Calculated properties

Lu10O11(SeO3)4 in P1 by HSE06 -> theoretical band gap 5.20 eV
ordered CsBa0.5Ca0.5Sb in P-4m2 by r2SCAN+rVV10 -> volume 47.3 Å³/atom